Calculated properties

Ba2AgAuIn in Imm2 / TPSS / DOS near E_F (about ±0.4 eV) 0.618 states/eV per atom
Pd9Fe2Hf in P4/mmm, tetragonal / mTASK / DOS near E_F (about ±0.4 eV) 0.469 states/eV per atom / electron spin polarization in an energy window around E_F -19.68 % / maximum site-projected spin moment 3.780 Bohr magnetons
BiCr2IrO8 in Cmmm, orthorhombic / MVS (remark: doubtful) / DOS near E_F (about ±0.4 eV) 0.225 states/eV per atom / electron spin polarization in an energy window around E_F 88.84 % / maximum site-projected spin moment 2.679 Bohr magnetons
LaCuNb2O7Br in P4/mmm / GGA-PBEsol / DOS near E_F (about ±0.4 eV) 0.189 states/eV per atom
Nb5Ge3 in I4/mcm, +0.5% biaxial strain in the (100) plane / GGA-PBEsol / DOS near E_F (about ±0.4 eV) 0.452 states/eV per atom / strain energy E_s 1.008 meV/atom / average in-plane normal stress (+ tensile, − compressive) 1.951 GPa
Ga2Al2Co3Mn in P4/mmm, tetragonal, P4/mmm ordered phase, 8% dissimilar pairs / GGA-PBEsol / DOS near E_F (about ±0.4 eV) 0.527 states/eV per atom / electron spin polarization in an energy window around E_F -5.47 % / maximum site-projected spin moment 2.120 Bohr magnetons
Ir2VTa in I4mm, tetragonal / r²SCAN+rVV10 / DOS near E_F (about ±0.4 eV) 0.890 states/eV per atom
NiPd2Fe3 in Imma, orthorhombic, +1.6% (001) biaxial strain, out-of-plane dimension fixed / r²SCAN / DOS near E_F (about ±0.4 eV) 0.655 states/eV per atom / electron spin polarization in an energy window around E_F -60.22 % / maximum site-projected spin moment 3.249 Bohr magnetons / strain energy E_s 7.779 meV/atom / average in-plane normal stress (+ tensile, − compressive) 5.783 GPa
GaCr3C2 in P63/mmc, hexagonal, +0.5% [11-20] uniaxial strain / r²SCAN / DOS near E_F (about ±0.4 eV) 0.614 states/eV per atom / electron spin polarization in an energy window around E_F 45.44 % / maximum site-projected spin moment 1.944 Bohr magnetons
Cu2Cr in I4/mmm, tetragonal / PBEsol+SOC / DOS near E_F (about ±0.4 eV) 0.658 states/eV per atom / maximum site-projected spin moment 3.035 Bohr magnetons / maximum on-site orbital magnetic moment (absolute value) 0.016 Bohr magnetons
CuMnWReTa4 in Pmm2, orthorhombic / GGA-PBEsol / DOS near E_F (about ±0.4 eV) 0.574 states/eV per atom
Mo13Nb3 in Amm2, orthorhombic / r²SCAN+D3(BJ) / DOS near E_F (about ±0.4 eV) 0.521 states/eV per atom
AlGa5N2Sb4 in P3m1, trigonal, keeping the Ga5AlN2As4 lattice / r²SCAN / DOS near E_F (about ±0.4 eV) 0.143 states/eV per atom
Ti2Se3Te in P-6m2, hexagonal, uniaxial ε_[0001] = +2.4%, ε_⊥ = 0 / HSE06+D3(BJ) / DOS near E_F (about ±0.4 eV) 0.280 states/eV per atom
Hf3C2Sb in P63/mmc / WC / DOS near E_F (about ±0.4 eV) 0.342 states/eV per atom
TiZrHfN3 in P21/m, monoclinic / WC / DOS near E_F (about ±0.4 eV) 0.354 states/eV per atom
Ni3PtPdCo3 in Fmmm, orthorhombic / r²SCAN / DOS near E_F (about ±0.4 eV) 0.880 states/eV per atom / electron spin polarization in an energy window around E_F -70.01 % / maximum site-projected spin moment 2.096 Bohr magnetons
Sn3MoS8 in P3m1, trigonal / rev-vdW-DF2 / DOS near E_F (about ±0.4 eV) 0.229 states/eV per atom
Ir10NbZr in C2/m, monoclinic / SCAN+rVV10 / DOS near E_F (about ±0.4 eV) 0.687 states/eV per atom
Ni4Y3Ge4 in Immm, orthorhombic / GGA-PBEsol / DOS near E_F (about ±0.4 eV) 0.604 states/eV per atom
Hf4CO in Cmmm / HSE / DOS near E_F (about ±0.4 eV) 0.331 states/eV per atom
Rh6LaGe4 in P-6m2, hexagonal / TPSS / DOS near E_F (about ±0.4 eV) 0.414 states/eV per atom
HgFeLa2O6 in R3, rhombohedral, R3 ordered phase, 43% dissimilar pairs / GGA-PBEsol (remark: doubtful) / DOS near E_F (about ±0.4 eV) 0.382 states/eV per atom / electron spin polarization in an energy window around E_F -89.24 % / maximum site-projected spin moment 1.793 Bohr magnetons / total energy minus that of the R-3 configuration in which 57% of pairs are unlike 43.56 meV/atom
TaNb3S8 in Imm2, at 4.5 GPa / SCAN+rVV10 / DOS near E_F (about ±0.4 eV) 0.644 states/eV per atom